Computed values

Compound; System; Functional; Remark; Si(attacked)–N(molecule) distance [Å]
Si-rich a-SiN:H with 13 at.% H (Si₅₂N₅₆H₁₆ model); reaction Si-H + NH3 → Si-NH2 + H2 of one molecule with one Si-H bond, at one 1.48 Å bond picked as typical, with the attacked Si bonded to H at 1.48, N at 1.75, N at 1.76 and Si at 2.25 Å, and the leaving H to 1 Si, in the product; r2SCAN+rVV10; the glass is a bond-switching model; 1.73